Computed values

hexagonal intermetallic GdZnTl (P6₃/mmc), -0.8% biaxial strain in the (0001) plane by PBEsol -> lattice constant a 4.640 Å, lattice constant c 7.210 Å, density 10.55 g/cm³, mean distance to the nearest neighbour 2.862 Å, shortest distance from Tl to its first shell of neighbours 2.679 Å, longest distance from Tl to its first shell of neighbours 2.679 Å
Nb3Ni20B6 (Fm-3m) by PBE -> lattice constant a 10.59 Å
TaNbVN3 (Pm), -2.4% biaxial strain in the (100) plane by r2SCAN -> lattice constant a 5.057 Å, lattice constant b 2.824 Å, lattice constant c 8.231 Å, density 10.36 g/cm³, mean distance to the nearest neighbour 2.130 Å, shortest distance from Nb to its first shell of neighbours 2.147 Å
rhombohedral intermetallic Li₂MgMnPd₄ (R-3m), -2.4% biaxial strain in the (0001) plane by PBEsol -> lattice constant a 4.176 Å, lattice constant c 21.38 Å, density 8.005 g/cm³, mean distance to the nearest neighbour 2.566 Å, shortest distance from Mg to its first shell of neighbours 2.591 Å, longest distance from Mg to its first shell of neighbours 2.685 Å
Zn3InScO6 (R3m), +2% uniaxial strain along [11-20] by r2SCAN -> lattice constant a 3.378 Å, lattice constant c 41.50 Å, density 5.406 g/cm³, mean distance to the nearest neighbour 1.992 Å, shortest distance from Zn to its first shell of neighbours 1.936 Å, longest distance from Zn to its first shell of neighbours 2.055 Å
monoclinic indium scandium oxide InSc₃O₆ (Pm), at 2 GPa by r2SCAN -> lattice constant a 5.947 Å, lattice constant b 3.438 Å, lattice constant c 6.416 Å, density 4.602 g/cm³, mean distance to the nearest neighbour 2.055 Å, shortest distance from O to its first shell of neighbours 1.971 Å
R8 Si (R-3), -1% biaxial strain in the (0001) plane by PBEsol -> lattice constant a 9.275 Å, lattice constant c 5.640 Å, density 2.664 g/cm³, mean distance to the nearest neighbour 2.343 Å, shortest distance from Si to its first shell of neighbours 2.343 Å, longest distance from Si to its first shell of neighbours 2.415 Å; vs expt.: unstrained Si (Fd-3m): density = 2329 kg/m³ (293 K)
tetragonal In₃AsSb₂ (I4/mmm), -3% biaxial strain in the (001) plane by PBE -> lattice constant a 4.130 Å, lattice constant c 18.40 Å, density 7.015 g/cm³, mean distance to the nearest neighbour 2.880 Å, shortest distance from In to its first shell of neighbours 2.828 Å, longest distance from In to its first shell of neighbours 3.224 Å